Calculations on the reaction Co(tmeda)* → Co* + tmeda* on Al/Co-terminated CoAl(110) (tmeda: tetramethylethylenediamine) with harmonic transition-state theory on rev-vdW-DF2 (remark: this method missed its lab check on barriers; the program warned about an electronic state; no saddle was found on the path) yield a log₁₀ of the forward rate constant kf (s⁻¹) at 200 °C of -1.7, a log₁₀ of the forward rate constant kf (s⁻¹) at 300 °C of 1.0, a log₁₀ of the forward rate constant kf (s⁻¹) at 400 °C of 2.9 and a common logarithm of the rate constant of the back reaction in s⁻¹ per site, at 300 °C and unit coverages of 8.6.

With DFT-r2SCAN, we obtain for arsenic substituted for silicon at the (131) twin boundary in C54-structured TiSi2 (replacing Si at 3.6 Å from the GB plane, one solute per 0.73 nm² of boundary, axes chosen so that a < b < c) (remark: not checked against measurements) an energy of the segregated solute minus that of the solute on a substitutional site in bulk TiSi2 of 0.10 eV.

With transition-state theory on optB88-vdW//r2SCAN+rVV10, we obtain for the reaction Ru(EtCp)2 → C14H17Ru* + H* (by C-H scission; Ru(EtCp)2 = bis(ethylcyclopentadienyl)ruthenium) at a full inhibitor layer of butylphosphonic acid (bound by BuPO3H2 + OH* → PC4H10O3* + H2O; 5.6 per nm²), less one molecule per cell, on model native oxide of Cu: Cu2O(100), bridging OH coverage 5.6 per nm² (1.43 nm² slab cell, gas phase at 10 Pa) (remark: not checked against measurements; a surface atom is drawn up, over an unknown barrier; from a constrained structure, not a true saddle; the reference layer relaxed to a lower form; with estimated vibrations) an activation energy for reaction out of the adsorbed state from the Arrhenius equation at 250 °C of 3.41 eV, a log10 of the rate constant from the adsorbed state in s⁻¹ at 250 °C of -18.8 and a log10 of the reactive sticking coefficient at 250 °C of -28.7.

Calculations on a surface O atom (bonded to 2 Al, and to Al of the adsorbate; level with the adsorbate-free surface's top heavy atom) beside the adsorbed product of the step O-H* + AlCl3 → O-AlCl2* + HCl on hydroxylated α-Al2O3(0001), with 15.3 bridging OH per nm² (coverage 0.73 per nm²) with r2SCAN ΔSCF on r2SCAN+rVV10 geometries (remark: its lab check passed, but had no case like this; the product may have lower forms) yield an O 1s binding energy (referenced to the vacuum level of the adsorbate-free surface, calibrated to one measured line) of 534.12 eV, an O 1s binding energy shift relative to the substrate peak of -0.12 eV, an initial-state contribution to the O 1s core-level shift relative to the substrate peak of -0.53 eV and a relaxation contribution to the O 1s chemical shift with respect to the substrate peak of 0.41 eV.

With DFT-PBEsol, we obtain for N migration by the vacancy mechanism in MgO (Fm-3m) (path: the lowest for long-range travel, on O's site, paired with a vacancy of O, charge +1) (remark: a rival form or path lies close; not checked against measurements) a lowest eigenvalue of the saddle-point elastic dipole tensor relative to the orientation-averaged ground state (positive for lattice expansion) of -6.6 eV, an intermediate principal component of the activation elastic dipole, saddle point minus orientation-averaged ground state (positive if it expands the crystal) of -0.3 eV and a highest principal value of the activation elastic dipole tensor (saddle point minus orientation-averaged ground state, positive for expansion) of 17.4 eV.

Calculations on the reaction O-H* + Hf(MeCp)2Me(OMe) → O-Hf(MeCp)2(OMe)* + CH4 (Hf(MeCp)2Me(OMe) = methoxo(methyl)bis(methylcyclopentadienyl)hafnium) at a full inhibitor layer of (dimethylamino)trimethylsilane (bound by SiMe3(NMe2) + H* → SiC3H9* + C2H7N; 2.5 per nm²) on amorphous HfO2 with 6.7 OH/nm² (A = 1.19 nm² per cell) with optB88-vdW//r2SCAN+rVV10 (remark: not checked against measurements; a spectator ligand has slipped on or left its metal; one patch of a glass that a learned potential made) yield a transition-state energy referenced to the reactants at infinite separation of 1.44 eV, an ETS − EIS, with the adsorbed state as initial state (IS) of 2.53 eV and a transition-state energy difference between the inhibited and uninhibited surfaces (inhibited − uninhibited, each at its best site) of 2.09 eV.

With r2SCAN-D4//ωB97X-D3(BJ), we obtain for the gas-phase dissociative ionization e⁻ + PhCF3 → C7H4F3⁺ (SMILES FC(F)(F)c1[c]cccc1) + H + 2 e⁻ (parent molecule: trifluoromethylbenzene) a thermochemical threshold at 0 K of 13.38 eV.

With transition-state theory on ωB97M-V//r2SCAN+rVV10, we obtain for the reaction [C4H10N]H* + Hf(NMe2)4 → [C4H10N]Hf(NMe2)3* + HNMe2 (Hf(NMe2)4 = tetrakis(dimethylamido)hafnium) at a full inhibitor layer of butylamine (bound by BuNH2 → C4H11N*; 1.7 per nm²), less one molecule per cell, on amorphous Si3N4 with 4.3 NH2 and 4.3 NH per nm² (1.16 nm² cell, gas at 10 Pa) (remark: not checked against measurements; its edge-sharing tetrahedra may be unusually reactive; one patch of a glass that a learned potential made; the slab has a lower form; with estimated vibrations) a log10 of the rate constant from the adsorbed state in s⁻¹ at 250 °C of 2.4.

Calculations on the reaction Rh(C2H4)2(Cp)* → Rh(cyclo[CCHCHCHCH])(C2H4)2* + H* on Al/Rh-terminated RhAl(110) with rev-vdW-DF2 (remark: this method missed its lab check) yield an ETS − EIS, with the adsorbed reactant as initial state of 0.49 eV and an Ea,app (from the gas-phase reactant) of -0.29 eV.

With DFT-r2SCAN, we obtain for 1/2[1-11](110) slip in cubic NiGa (Pm-3m) (remark: not checked against measurements) a maximum restoring stress, relaxation along the plane normal only of 5.61 GPa and a γ-surface energy at the full slip vector, atoms relaxed only perpendicular to the slip plane of 554 mJ/m².

With ωB97M-V//r2SCAN+rVV10, we obtain for the reaction O-H* + ZnMe2 → O-ZnMe* + CH4 (first ligand exchange) on OH-terminated β-Ga2O3(010) with 5.8 terminal OH/nm² plus 5.8 bridging OH/nm² (A = 1.37 nm² per surface cell) (remark: not checked against measurements) a binding energy before reaction (negative if bound) of -0.75 eV, an overall reaction energy, from separated reactants to separated products of -1.99 eV, an energy of reaction from isolated reactants to adsorbed products, before any product desorbs of -2.13 eV and an energy of desorption of the gaseous product of 0.14 eV.

Calculations on an anatase cell of 12 TiO2 units with Ga occupying 3 of the Ti sites and 1 of the interstitial sites (lowest-energy configuration found, relaxed to zero stress, space group P1, parent anatase axes with a ≤ b, single domain at 0 K and constant strain) with DFT-PBEsol (remark: the same calculation in r2SCAN+rVV10 missed its lab check) yield a Tr(ε_static)/3 of 40.6, a static relative permittivity along the a axis of 57.0, a b-axis static dielectric constant of 41.6 and a c-axis static κ of 23.3.